Calculated properties

* gas-phase reaction BHEt2 → BHEt + Et: r²SCAN-D4//PBE0-D3(BJ) (remark: not checked against measurements) reaction enthalpy for bond cleavage at 298 K 387.6 kJ/mol
* gas-phase reaction SeF → Se + F: CCSD(T)//PBE0-D3(BJ) reaction enthalpy for bond cleavage at 298 K 318.8 kJ/mol